Computed values

We ran DD-r2SCANH with spin-orbit coupling on Zr2N2ICl [R3m, #160] and found that its smallest vertical gap relative to the band gap E_g, both from DD-r2SCANH is 1.22 eV. We ran DD-r2SCANH with spin-orbit coupling on caesium nitrite (CsNO2) [Amm2, #38] and found that its smallest vertical gap relative to the band gap E_g, both from DD-r2SCANH is 0.51 eV.